Calculated properties

formula	symmetry	case	theory	remark	c-axis resistivity–mean free path product [10⁻¹⁶ Ω m²]
trigonal ordered RuSi0.5Ge1.5	No. 156	lattice fixed to that of Sn2SiGe3	r²SCAN	doubtful: a control may not isolate what it is meant to, or may not be quite as described	135.4
hexagonal La2PtCuGe2	No. 187	-	r²SCAN	doubtful	180.2
HfNbSi2As2	P4mm	-	r²SCAN	-	61.94
tetragonal HfAgGa2	No. 123	lattice fixed to that of NbAgGa2	r²SCAN	-	9.343